First-principles data

amorphous InGaZnO4 surface with OH at an areal density of 6.9 nm⁻², Si atom (in H8NSi3; bonded to 2 H and N, and to O of the surface) of reacted trisilylamine (split into H8NSi3 (on O) and H (on Ga)), at a coverage of 0.86/nm²
functional: PBEsol ΔSCF on r2SCAN+rVV10 geometries
remark: its lab check passed, but had no case like this; one small patch, and a learned potential made the glass; the surface is metastable, as it has a lower form; other products may be lower
core-level Si 2p3/2 binding energy (from the vacuum level of the adsorbate-free surface, calibrated to one measured line): 106.08 eV